Simulation summary

[GGA-PBEsol] Pb₇SSe₂Te₄ (space group P1), arsenic-on-tellurium substitution (AsTe) (site 4 of 4), 1-in-8 replacement: lattice constant a = 4.387 Å, lattice constant b = 9.850 Å, lattice constant c = 10.82 Å, mean distance from the doped site to its 6 nearest neighbours = 2.980 Å, change in volume per atom = -1.877 %
[r²SCAN] LiCdPSe₄ (space group I4̄), lead-on-lithium substitution (PbLi), 1-in-5 replacement: lattice constant a = 6.402 Å, lattice constant c = 9.570 Å, mean distance from the doped site to its 4 nearest neighbours = 2.958 Å, change in volume per atom = 2.942 %
[GGA-PBEsol] FeVO₄ (space group I4̄m2): lattice constant a = 5.759 Å, lattice constant c = 8.182 Å
[r²SCAN] FeZn₂Al₆ (space group P31m), lithium-on-zinc substitution (LiZn), 1-in-12 replacement: lattice constant a = 7.104 Å, lattice constant c = 3.004 Å, mean distance from the doped site to its 11 nearest neighbours = 2.741 Å, change in volume per atom = -0.030 %
[r²SCAN] normal spinel MgAl₂O₄, nickel-on-magnesium substitution (NiMg), 1-in-8 replacement: lattice constant a = 8.083 Å, mean distance from the doped site to its 4 nearest neighbours = 1.944 Å, change in volume per atom = -0.038 %
[r²SCAN] B2 VRu (space group Pm3̄m), germanium-on-vanadium substitution (Ge_V), x_Ge = 6.25% (remark: doubtful: the cells may be in different spin or electronic states, so their differences needn't come from the stated change): lattice constant a = 2.995 Å, mean distance from the doped site to its 8 nearest neighbours = 2.564 Å, change in volume per atom = 0.859 %
[HSE] HgGeO₃ (space group R3̄c): lattice constant a = 5.291 Å, lattice constant c = 13.15 Å, density = 10.04 g/cm³, mean distance to the nearest neighbour = 1.986 Å, mean distance from Ge to its 6 nearest neighbours = 1.926 Å
[HSE] AgZn3InS5 (space group P1), Mg substituting for Zn (site 1 of 6), 1 in 12: lattice constant a = 6.468 Å, lattice constant b = 6.854 Å, lattice constant c = 10.46 Å, mean distance from the doped site to its 4 nearest neighbours = 2.438 Å, change in volume per atom = 0.673 %
[HSE] LaNbO4 (space group I41/a), As substituting for Nb, 25% As: lattice constant a = 5.350 Å, lattice constant c = 11.69 Å, mean distance from the doped site to its 4 nearest neighbours = 1.701 Å, change in volume per atom = -1.157 %
[r²SCAN+D3(BJ)] CaI₂ (space group R3̄m), tellurium-on-iodine substitution (TeI), 1-in-24 replacement: lattice constant a = 4.500 Å, lattice constant c = 20.89 Å, mean distance from the doped site to its 3 nearest neighbours = 3.111 Å, change in volume per atom = -0.024 %
[r²SCAN] MgHf₄InC₂ (space group P6̄m2): lattice constant a = 3.294 Å, lattice constant c = 15.25 Å
[r²SCAN] Pd₃Sn (space group R3̄m): lattice constant a = 5.665 Å, lattice constant c = 6.947 Å, density = 11.30 g/cm³, mean distance to the nearest neighbour = 2.833 Å, mean distance from Sn to its 12 nearest neighbours = 2.834 Å
[r²SCAN] Cd4Hg3Te7 (space group Cm): lattice constant a = 8.042 Å, lattice constant b = 4.643 Å, lattice constant c = 26.64 Å
[r²SCAN] PtZn₃ (space group Pm3̄m), cobalt-on-platinum substitution (CoPt), 1-in-8 replacement: lattice constant a = 3.806 Å, mean distance from the doped site to its 12 nearest neighbours = 2.634 Å, change in volume per atom = -1.159 %
[r²SCAN] ordered In₀.₆₂₅Al₀.₃₇₅P₀.₆₂₅As₀.₃₇₅ (space group P3m1), selenium-on-arsenic substitution (SeAs) (site 1 of 3), 1-in-9 replacement: lattice constant a = 4.103 Å, lattice constant c = 27.08 Å, mean distance from the doped site to its 4 nearest neighbours = 2.650 Å, change in volume per atom = 0.261 %
[r²SCAN] Ni₉Al₃C (space group P4/mmm), lead-on-aluminum substitution (PbAl) (site 1 of 2), x_Pb = 8.33%: lattice constant a = 3.679 Å, lattice constant c = 10.52 Å, mean distance from the doped site to its 12 nearest neighbours = 2.624 Å, change in volume per atom = 1.713 %
[HSE] Pb4SnSe4Te (space group Cm): lattice constant a = 7.602 Å, lattice constant b = 4.389 Å, lattice constant c = 18.11 Å, density = 7.723 g/cm³, mean distance to the nearest neighbour = 3.080 Å, β of the conventional cell = 98.05 °
[GGA-PBEsol] MoRuCoAl₉ (space group P1): lattice constant a = 4.854 Å, lattice constant b = 4.854 Å, lattice constant c = 8.912 Å
[r²SCAN] K3CrO8 (space group I-42m), Cs substituting for K (12-fold site), 1 in 6: lattice constant a = 6.836 Å, lattice constant c = 7.617 Å, mean distance from the doped site to its 12 nearest neighbours = 3.072 Å, change in volume per atom = 5.132 %
[r²SCAN] ordered In₀.₂₅Ga₀.₅Al₀.₂₅Sb (space group P4̄2m), nickel-on-gallium substitution (NiGa), 1-in-8 replacement: lattice constant a = 6.247 Å, lattice constant c = 6.163 Å, mean distance from the doped site to its 4 nearest neighbours = 2.492 Å, change in volume per atom = -1.490 %
[GGA-PBEsol] FeAsO₄ (space group Pmn2₁), tin-on-iron substitution (SnFe), 1-in-4 replacement (remark: not the ground state): lattice constant a = 5.875 Å, lattice constant b = 4.935 Å, lattice constant c = 4.750 Å, mean distance from the doped site to its 6 nearest neighbours = 2.090 Å, change in volume per atom = 2.525 %
[r²SCAN] Ca3ZnO (space group R-3m), Al substituting for Zn, 1 in 7: lattice constant a = 6.797 Å, lattice constant c = 8.326 Å, mean distance from the doped site to its 12 nearest neighbours = 3.388 Å, change in volume per atom = 0.201 %
[GGA-PBEsol] In2SnTe (space group I-42d), Bi substituting for Sn, 1 in 8: lattice constant a = 6.667 Å, lattice constant c = 13.11 Å, mean distance from the doped site to its 4 nearest neighbours = 2.917 Å, change in volume per atom = 0.942 %
[r²SCAN] Ge2Si7C (space group R3m): lattice constant a = 3.744 Å, lattice constant c = 46.00 Å
[r²SCAN] Hf₂Ta₃Mo₃C₈ (space group P1): lattice constant a = 3.143 Å, lattice constant b = 7.122 Å, lattice constant c = 8.354 Å
[HSE] BaMoO₄ (space group I4₁/amd), vanadium-on-molybdenum substitution, 1-in-8 replacement: lattice constant a = 8.029 Å, lattice constant c = 7.111 Å, mean distance from the doped site to its 4 nearest neighbours = 1.699 Å, change in volume per atom = -0.310 %
[r²SCAN] ordered Hf₀.₆Ti₀.₄S₂, selenium-on-sulfur substitution (SeS) (site 3 of 5) in a sheet, 1-in-20 replacement: lattice constant a = 3.580 Å, lattice constant b = 15.54 Å, height between the outermost atoms = 3.015 Å, mean distance from the doped site to its 3 nearest neighbours = 2.571 Å, change in area per atom = 0.418 %
[r²SCAN] ordered In₀.₅Al₁.₅NP (space group Pm): lattice constant a = 5.889 Å, lattice constant b = 3.496 Å, lattice constant c = 6.190 Å
[r²SCAN] CsCl-type VTc, cadmium-on-technetium substitution (Cd_Tc), 1-in-16 replacement: lattice constant a = 3.017 Å, mean distance from the doped site to its 8 nearest neighbours = 2.691 Å, change in volume per atom = 1.157 %
[r²SCAN] Sn₂TiO₄ (space group P4₂/mbc), iron-on-tin substitution (FeSn), 1-in-8 replacement: lattice constant a = 8.503 Å, lattice constant c = 5.956 Å, mean distance from the doped site to its 3 nearest neighbours = 1.867 Å, change in volume per atom = -0.171 %
[GGA-PBEsol] GdPt2Ge2 (space group P4/nmm): lattice constant a = 4.265 Å, lattice constant c = 10.05 Å
[r²SCAN] CoCuSn₄ (space group P4/mmm): lattice constant a = 4.431 Å, lattice constant c = 6.269 Å, density = 8.058 g/cm³, mean distance to the nearest neighbour = 2.696 Å, shortest distance between two atoms = 2.686 Å